With PBEsol, we obtain for low-pressure magnesium boronitride a static k value of 9.3.
With PBEsol, we obtain for CdSnF6 (space group Fm-3m) (on the lattice of CaSnF6) a static k value of 5.3.